First-principles data

MnP-type nickel monosilicide (001), 11.0 Å thick layer / PBE / density of states N(E) averaged over approximately EF ± 0.2 eV 0.371 states/eV per atom
lutetium diboride, slab cut parallel to the (11-20) plane, thickness ~10 Å, Y replacing the outermost Lu atoms / PBEsol / density of states N(E) averaged over approximately EF ± 0.2 eV 0.445 states/eV per atom
Ti₃CN₂ (001) (space group #71), 9.0 Å thick layer / PBE / density of states N(E) averaged over approximately EF ± 0.2 eV 0.481 states/eV per atom
ordered PdGe₀.₅Si₀.₅ (100) (space group #31), 5.2 Å thick layer / rev-vdW-DF2 / density of states N(E) averaged over approximately EF ± 0.2 eV 0.369 states/eV per atom
ZrNbN₂ (11-20) (space group #187), 4.6 Å thick layer / PBE / density of states N(E) averaged over approximately EF ± 0.2 eV 0.777 states/eV per atom
fluorite-type cobalt disilicide (111) (space group #225), 9.2 Å thick layer / PBEsol / density of states N(E) averaged over approximately EF ± 0.2 eV 0.663 states/eV per atom
MgSi (010) (space group #2), 5.8 Å thick layer / RPBE / density of states N(E) averaged over approximately EF ± 0.2 eV 0.292 states/eV per atom
NbWO₄ (100) (space group #113), 4.9 Å thick layer / r2SCAN / density of states N(E) averaged over approximately EF ± 0.2 eV 0.422 states/eV per atom